Calculated properties

According to DFT-LDA, β-Ga2O3(100) (No. 12) (11.9 Å thick film) (remark: doubtful: it includes the strain energy of another functional's geometry) has a surface energy per unit area of 0.80 J m-2.
At the PBE+D3(BJ) level, In3La(111) (No. 221) (5.5 Å thick film) (remark: doubtful: it includes the strain energy of another functional's geometry) shows a surface energy per unit area of 0.93 J m-2.
According to RPBE+D3, a (0001) slab of akimotoite (MgSiO3) (4.6 Å thick film) (remark: doubtful: it includes the strain energy of another functional's geometry) has a surface energy per unit area of 1.48 J m-2.
In the lab, Ag (Fm-3m) shows a mean surface energy of 1.14 J/m² (crystal-vapor). According to PET-OMat-S (machine-learned potential), Ag(0001) (No. 166) (21.3 Å thick film) has a surface energy per unit area of 0.69 J m-2.
At the PET-OMat-S (machine-learned potential) level, Pd2GeSi(100) (No. 31) (3.4 Å thick film) shows a surface energy per unit area of 0.98 J m-2.
At the GGA-PBEsol level, the (11-20) surface of ZnTlGaO4 (R3m) (6.8 Å film) shows a surface energy per unit area of 0.87 J m-2.
According to TPSS, VScSi2(100) (No. 31) (5.4 Å thick film) (remark: doubtful: it includes the strain energy of another functional's geometry) has a surface energy per unit area of 1.74 J m-2.
At the GGA-PBEsol level, orthorhombic PtSi(010) (3.6 Å thick film) shows a surface energy per unit area of 1.38 J m-2.
At the rSCAN level, Al3AsSb2(010) (No. 44) (6.4 Å thick film) (remark: doubtful: it includes the strain energy of another functional's geometry) shows a surface energy per unit area of 0.70 J m-2.
According to GGA-PBE, ReMoS2Te2(110) (No. 44) (10.0 Å thick film) (remark: doubtful: it includes the strain energy of another functional's geometry) has a surface energy per unit area of 0.43 J m-2.
At the rSCAN level, ZnCdSe2(11-20) (No. 160) (4.2 Å thick film) (remark: doubtful: it includes the strain energy of another functional's geometry) shows a surface energy per unit area of 0.28 J m-2.
According to GGA-PBEsol, Nb4C3(11-20) (No. 166) (6.2 Å thick film) has a surface energy per unit area of 3.47 J m-2.